Calculated properties

r²SCAN+rVV10 run on bare Rh(111), Cl atom (bonded to 3 Rh of the surface) of the adsorbed product of the step TiCl4 → TiCl3* + Cl*, coverage 1.01 per nm² (remark: the product may have lower forms) finished: shortest Cl–Rh_surf bond distance = 2.40 Å, maximum bond length r_max(Cl–Rh_surf) = 2.46 Å, height above the topmost non-hydrogen atom of the adsorbate-free surface = 1.9 Å